Computed values

KFeP2O7 (P21/c)
functional: r²SCAN+U
ΔHf: -2.41 eV/atom

tetragonal CuTi35N36 (P4/mmm, no. 123)
functional: DFT (r2SCAN)
compression modulus: 294 GPa

monoclinic Rb2WO4 (C2/m, no. 12), (20-1)-oriented surface
functional: DFT (r2SCAN)
surface energy: 0.22 J/m²

monoclinic Au2TeO6 (P21/c, no. 14)
functional: r²SCAN+D4
V/N: 12.1 Å3/atom